Calculated properties

AlGaInSb₃ (P3m1) / PBEsol / shear modulus (Hill average): 25.15 GPa / Young's modulus (Hill average): 64.33 GPa / elastic constant C11: 85.53 GPa / elastic constant C12: 32.52 GPa / elastic constant C13: 26.85 GPa / elastic constant C33: 93.33 GPa